compound, space group, system, method, result, measured
orthorhombic ordered InP0.75As0.25, "Amm2, no. 38", -, PBE0, computed Eg^dir 1.722 eV, -
β-Ga2O3, C2/m, +1% uniaxial strain along [010], M11-L, computed Eg^dir 2.683 eV, "unstrained Ga2O3 (β, C2/m): smallest direct gap 4.9 eV (ARPES)"
MgCu2SiS4, I-42m, +1.5% biaxial strain in the (001) plane, ωB97X, computed Eg^dir 7.689 eV, "unstrained MgCu2SiS4 (orthorhombic, Pmn21): band gap 3.2 eV"
monoclinic PbTi2O5, "C2, no. 5", -, r2SCAN+rVV10, computed Eg^dir 2.873 eV, -
trigonal H2As2ZrO6, "P-3m1, no. 164", in the H2P2ZrO6 lattice, OFR2, computed Eg^dir 4.665 eV, -
SrOBr, C2/m, -, rVV10, computed Eg^dir 2.627 eV, -
orthorhombic Cd2Mg2S3Se, "Pmm2, no. 25", -, GW (G₀W₀@r2SCAN), computed Eg^dir 3.188 eV, -
monoclinic TaGaSeCl4, "C2, no. 5", -, hybrid DFT (HSE06), computed Eg^dir 2.689 eV, -
orthorhombic YSO, "Cmce, no. 64", -, MGGAC, computed Eg^dir 2.894 eV, -
rhombohedral Ba2NH (barium hydride nitride), "R3m, no. 160", -, WC, computed Eg^dir 1.436 eV, -
cubic CaAl2O4 (calcium monoaluminate), "Fd-3m, no. 227", -, r2SCAN+D3(BJ), computed Eg^dir 5.372 eV, -
monoclinic RaS2, "C2/c, no. 15", "ε_biax = +1.6% in the (001) plane, all other strains zero", DFT (r2SCAN), computed Eg^dir 2.104 eV, -
rhombohedral C5As4, "R3c, no. 161", -, r2SCAN+D3(BJ), computed Eg^dir 2.185 eV, -
tetragonal Sr3Al2O6 (tristrontium aluminate), "I4/mmm, no. 139", "biaxial ε∥ = +1.6%, (001) plane", DFT-LDA, computed Eg^dir 2.395 eV, unstrained Sr3Al2O6 (Pa-3): band gap 6.3 eV
triclinic WSCl4 (tungsten sulfide tetrachloride), "P-1, no. 2", P = 0.5 GPa, MVS, computed Eg^dir 2.223 eV, -
hexagonal AgF2H, "P6_3/mmc, no. 194", -, RS-DDH, computed Eg^dir 6.161 eV, -
orthorhombic Cu2GeS2Se, "Imm2, no. 44", "biaxial ε∥ = -1%, (001) plane", HISS, computed Eg^dir 1.318 eV; ΔE vs. the undeformed cell 1.224 meV atom⁻¹; mean biaxial stress (tension positive) -1.012 GPa, -
Pb2Hg4Se3S3, P1, -, vdW-DF3-opt1, computed Eg^dir 1.246 eV, -
cubic Ba2SrSeO6, "Fm-3m, no. 225", -, DFT-LDA, computed Eg^dir 2.856 eV, -
trigonal Cs2Sn2PSb, "P3m1, no. 156", -, optB86b-vdW, computed Eg^dir 0.520 eV, -
orthorhombic KLiTlTaSe4, "I222, no. 23", -, DD-r2SCANH, computed Eg^dir 3.350 eV, -
rhombohedral ordered AlP0.5Sb0.5, "R3m, no. 160", -, LC-ωPBE, computed Eg^dir 5.606 eV, -
CsLiZrF6, P312, -, SCAN0, computed Eg^dir 10.36 eV, -
LiGeP, P3m1, -, hybrid DFT (HSE06), computed Eg^dir 2.359 eV, -
rhombohedral GeSb2Se4, "R-3m, no. 166", "-2.25% strain along the [0001] axis, no transverse cell relaxation", TASK, computed Eg^dir 0.494 eV, -
Li6AsBi, P-6m2, -, HSE12s, computed Eg^dir 1.618 eV; directionally averaged hole effective mass (harmonic mean) 0.317 m_e, -
tetragonal ScHfTaO6, "P4_2nm, no. 102", uniaxial [100] strain of +3%, hybrid DFT (HSE06), computed Eg^dir 5.125 eV, -
CsSrCO3F, P-6m2, +0.75% biaxial strain in the (11-20) plane, DD-RSH-CAM, computed Eg^dir 9.055 eV, -
half-Heusler HfPtGe, F-43m, -, DD-PBE0, computed Eg^dir 1.581 eV, -
monoclinic CuAgGa2Br8, "C2, no. 5", P = 4.5 GPa, DFT (PBEsol), computed Eg^dir 1.782 eV, -
monoclinic Li6YLuAs4, "C2/m, no. 12", "biaxial ε∥ = +2%, (100) plane", hybrid DFT (HSE06), computed Eg^dir 0.658 eV; ΔE vs. the undeformed cell 6.273 meV atom⁻¹; mean biaxial stress (tension positive) 2.837 GPa, -
tetragonal CuAlTe2 (copper aluminum telluride), "I-42d, no. 122", -, DFT-LDA, computed Eg^dir 1.252 eV, band gap 2.06 eV (approximate)